DFT results

Calculations on Sc5HfN5 (C2/m) (at 6 GPa) with mBEEF yield a calculated VBM–CBM gap of 0.00 eV. With rVV10, we obtain for Kr (Fm-3m) a cell volume per atom of 42.4 Å3/atom. With HSE06, we obtain for aluminum tetraoxycarbide (Al₄CO₄) (Cmc2₁) (shear strain of +4.5% between the [010] and [100] directions) (remark: doubtful) a hole conductivity effective mass (directional harmonic mean) of 5.062 mₑ. Calculations on ZnTlGaSe₂Te₂ (C2) with PBEsol (remark: without LO-TO splitting) yield a highest-frequency Γ mode without LO–TO splitting of 236 cm^-1. With PET-OMat-S (machine-learned potential), we obtain for Ba₂SrHgO₄ (P2/m) (remark: without LO-TO splitting) a highest-frequency Γ mode without LO–TO splitting of 441 cm^-1. Calculations on BeCd₃S₄ (P-43m) with TPSS yield an enthalpy of formation of -0.69 eV per atom. Calculations on CsNaGeF₆ (P312) with PET-MAD-S 1.6 (machine-learned potential) yield an enthalpy of formation of -2.97 eV per atom. With LDA (VWN), we obtain for silver hexafluorotantalate (AgTaF₆) (P4₂/mcm) a calculated VBM–CBM gap of 3.22 eV.